Calculated properties

4H-SiC (P63mc) with P on 1.56% of the Si sites (7.6×10²⁰ cm⁻³), periodic array of neutral dopants, site beside 4 C (quasi-cubic), at the undoped r2SCAN lattice, site symmetry 3m, no spin-orbit coupling / TASK on r2SCAN geometries (remark: not checked against measurements; another form is close in energy, and other methods may prefer it) / E_F − E_C (undoped host with the same number of electrons in jellium) 0.337 eV